formula & case & theory & remark & result \\
\hline
bare ruthenium(0001) & reaction Ru(EtCp)2 → C14H17Ru* + H* (by C-H scission; Ru(EtCp)2 = bis(ethylcyclopentadienyl)ruthenium) at a full inhibitor layer of benzaldehyde (bound by benzaldehyde → C7H5O* + ½ H2; 2.5 per nm²), less one molecule per cell,, surface cell area 1.57 nm² & optB88-vdW//r2SCAN+rVV10 & not checked against measurements & transition-state energy (relative to the separated reactants) -0.34 eV; activation barrier (from the adsorbed state) 1.00 eV; shift of the transition-state energy by the inhibitor (inhibited less uninhibited surface, each at its best site) 1.33 eV; reaction energy (from the separated reactants to the adsorbed products) -0.86 eV \\
TiN (100), bare & reaction [C4H10O3P]* + Ru(PhEt)(Et-chd) → [C4H10O3P]Ru(PhEt)* + Et-chd (Ru(PhEt)(Et-chd) = (1-ethyl-1,4-cyclohexadiene)(ethylbenzene)ruthenium) at a full inhibitor layer of butylphosphonic acid (bound by BuPO3H2 → PC4H10O3* + ½ H2; 5.6 per nm²), less one molecule per cell,, surface cell area 1.78 nm² & optB88-vdW//r2SCAN+rVV10 & not checked against measurements; from a constrained structure, not a true saddle & transition-state energy (relative to the separated reactants) 4.93 eV \\
(101) surface of α-cristobalite SiO2 with 4.9 Si–H bonds per nm² & reaction Si-H* + MoCl5 → Si-Cl* + MoHCl4, surface cell area 1.63 nm² & HSE06-D3(BJ)//r2SCAN+rVV10 with a ωB97M-V cluster correction & r2SCAN+rVV10 missed its lab check on barriers & transition-state energy (relative to the separated reactants) 0.18 eV \\
amorphous Si3N4 surface with 4.3 NH2 nm⁻² and 4.3 NH nm⁻² & reaction [CHO2]* + Ru(EtCp)2 → EtCp* + [CHO2]Ru(EtCp) (Ru(EtCp)2 = bis(ethylcyclopentadienyl)ruthenium) at a full inhibitor layer of HCOOH (bound by HCOOH + NH2* → CHO2* + NH3; 4.3 per nm²), surface cell area 1.16 nm² & r2SCAN+rVV10 & not checked against measurements; a higher saddle may lie on the way; from a constrained structure, not a true saddle; its edge-sharing tetrahedra may be unusually reactive; one patch of a glass that a learned potential made; the slab has a lower form & transition-state energy (relative to the separated reactants) 3.19 eV; activation barrier (from the adsorbed state) 4.29 eV \\
bare copper(111) & reaction HfCpCl3 → HfCl3* + C5H5* (HfCpCl3 = trichloro(cyclopentadienyl)hafnium) at a full inhibitor layer of butanethiol (bound by BuSH → C4H9S* + ½ H2; 6.1 per nm²), surface cell area 1.48 nm² & rev-vdW-DF2//r2SCAN+rVV10 & not checked against measurements; a surface atom is drawn up, over an unknown barrier; from a constrained structure, not a true saddle; its electronic state is in doubt & transition-state energy (relative to the separated reactants) 3.95 eV; activation barrier (from the adsorbed state) 4.30 eV; shift of the transition-state energy by the inhibitor (inhibited less uninhibited surface, each at its best site) 3.64 eV \\
a-HfO2 slab with 6.7 surface OH per nm² & reaction [C2H5S]* + HfCl4 → Cl* + [C2H5S]HfCl3 at a full inhibitor layer of ethanethiol (bound by EtSH + OH* → C2H5S* + H2O; 3.3 per nm²), surface cell area 1.19 nm² & r2SCAN+rVV10 & not checked against measurements; from a constrained structure, not a true saddle; one patch of a glass that a learned potential made; the constraint may raise the top; the products lie above the transition state & transition-state energy (relative to the separated reactants) -0.57 eV \\
amorphous Al2O3 with 7.2 OH per nm² & reaction O-[C3H9Si]* + MoOF4 → O-MoOF3* + [C3H9Si]F at a full inhibitor layer of (dimethylamino)trimethylsilane (bound by SiMe3(NMe2) + H* → SiC3H9* + C2H7N; 2.7 per nm²), 1.11 nm² cell & optB88-vdW//r2SCAN+rVV10 & not checked against measurements; an unconfirmed saddle; one patch of a glass that a learned potential made; the slab has a lower form & transition-state energy (relative to the separated reactants) 0.21 eV; activation barrier (from the adsorbed state) 0.94 eV \\
a-TiO2 slab with 4.1 surface OH per nm² & reaction O-H* + MoCl5 → O-MoCl4* + HCl at a full inhibitor layer of acetic acid (bound by AcOH + OH* → C2H3O2* + H2O; 4.1 per nm²), less one molecule per cell,, surface cell area 1.46 nm² & HSE06-D3(BJ)//r2SCAN+rVV10 & not checked against measurements; from a constrained structure, not a true saddle; one patch of a glass that a learned potential made & transition-state energy (relative to the separated reactants) -1.36 eV; activation barrier (from the adsorbed state) 0.02 eV; shift of the transition-state energy by the inhibitor (inhibited less uninhibited surface, each at its best site) -0.24 eV \\
bare tungsten(110) & reaction Hf(NMe2)4 → C8H23HfN4* + H* (by C-H scission; Hf(NMe2)4 = tetrakis(dimethylamido)hafnium) at a full inhibitor layer of trimethoxy(propyl)silane (bound by Si(nPr)(OMe)3 → SiC5H13O2* + CH2O* + ½ H2; 2.0 per nm²), surface cell area 1.48 nm² & rev-vdW-DF2//r2SCAN+rVV10 & not checked against measurements; an unconfirmed saddle; the inhibitors move aside, over an unknown barrier & transition-state energy (relative to the separated reactants) 0.78 eV; activation barrier (from the adsorbed state) 1.51 eV; shift of the transition-state energy by the inhibitor (inhibited less uninhibited surface, each at its best site) 3.82 eV \\